compound & case & theory & remark & result \\
\hline
amorphous SiO2 with 4.1 F per nm² & etch step (*O)2SiF2 + HF(g) → (*O)SiF3 + *OH (HF breaking the Si-O back bond; once the site has reacted with 1 HF), at the Si that starts bonded to F at 1.56, F at 1.57, O at 1.60 and O at 1.60 Å, whose 1.60 Å bond breaks, 1.45 nm² cell & r²SCAN+rVV10 & one edge is a state of the slab's back; one patch of a glass that a learned potential made; one site of one small amorphous model; the surface is metastable, as it has a lower form & highest occupied orbital energy of the initial slab on the absolute vacuum scale -8.84 eV; slab conduction band minimum (CBM) including surface states, relative to vacuum, before reaction -2.33 eV \\
a-Si$_{3}$N$_{4}$ with 4.3 NH$_{2}$/nm² and 4.3 NH/nm² & etch step (*N)3SiF + HF(g) → (*N)2SiF2 + *NH (HF breaking the Si-N back bond, with a neighbouring group of the surface as the proton's relay), cleavage of the 1.78 Å bond of the Si initially coordinated by F at 1.60 Å and N at 1.73, 1.76 and 1.78 Å, cell area 1.16 nm² & r²SCAN+rVV10 & one patch of a glass that a learned potential made; one site of one small amorphous model; the surface is metastable, as it has a lower form & highest occupied orbital energy of the initial slab on the absolute vacuum scale -4.91 eV; slab conduction band minimum (CBM) including surface states, relative to vacuum, before reaction -1.03 eV \\
Al$_{2}$O$_{3}$ (amorphous, clean surface) & etch step NF3(g) → 2 F (each on 1 Al) + NF (on 2 Al and 2 O), with the surface's Al-O formed, and Al-O parted (NF3 breaking its N-F bond), 1.11 nm² supercell & r²SCAN+rVV10 & one patch of a glass that a learned potential made & highest occupied orbital energy of the initial slab on the absolute vacuum scale -7.20 eV; slab conduction band minimum (CBM) including surface states, relative to vacuum, before reaction -2.90 eV; change in outward dipole moment per cell from the initial surface to the transition state 0.43 e Å \\
H/Si(100)-(2×1) with H-Si-Si-H dimers & etch step (*Si)SiI3 → *SiI + SiI2(g) (SiI2 leaving; once the site has reacted with 2 HI), 1.18 nm² supercell & r²SCAN+rVV10 & its k-points omit Γ, so the gap may be too wide; may include the relief of strain in an etched pit & highest occupied eigenvalue of the reacted slab, referenced to the vacuum level, with no gas-phase products present -5.41 eV; lowest unoccupied energy level of the slab relative to vacuum after the reaction step and removal of any gaseous product -3.57 eV \\
H-covered 4H-SiC(11-20) & reaction SiH4(g) + H* → SiH3* + H2(g) (exchange with a surface group; the molecule's Si atom gives one of its own H atoms to the leaving group, and takes the surface's) at a surface Si atom, 1.07 nm² cell & r²SCAN+rVV10 & its k-points omit Γ, so the gap may be too wide & top of the slab's occupied states referenced to vacuum before the step -5.60 eV; lowest unoccupied orbital energy of the unreacted slab on the vacuum scale -1.64 eV; E$_{HOMO}$ (slab, vs. vacuum, after reaction, any gas product removed) -5.72 eV; slab LUMO energy relative to vacuum after the reaction step (any gaseous product removed) -1.80 eV \\
clean (10$\bar{1}$0) AlN & reaction Zn(C2H5)2(g) → ZnC2H5* + C2H5* (dissociative adsorption; ZnC2H5 goes to the N atom and C2H5 to the Al atom) at two bonded surface atoms (bare Al and bare N), 1.23 nm² surface cell & r²SCAN+rVV10 & its k-points omit Γ, so the gap may be too wide & top of the slab's occupied states referenced to vacuum before the step -5.84 eV; lowest unoccupied orbital energy of the unreacted slab on the vacuum scale -2.41 eV \\
bare Ge(111), with adatoms and rest atoms (2×2) & etch step CF3I(g) → CF3 (on 1 Ge) + I (on 1 Ge) (CF3I breaking its C-I bond), 1.66 nm² cell & r²SCAN+rVV10 & its k-points omit Γ, so the gap may be too wide & highest occupied orbital energy of the initial slab on the absolute vacuum scale -4.79 eV; slab conduction band minimum (CBM) including surface states, relative to vacuum, before reaction -4.20 eV \\
bare rutile SnO2(110) & etch step *OH + *OH → *O + H2O(g) (H2O forming from OH and a neighbouring OH; once the site has reacted with 2 HBr), 1.29 nm² cell & r²SCAN+rVV10 & sensitive to the slab's thickness; the initial surface may have a lower form & highest occupied orbital energy of the initial slab on the absolute vacuum scale -7.74 eV; slab conduction band minimum (CBM) including surface states, relative to vacuum, before reaction -6.32 eV \\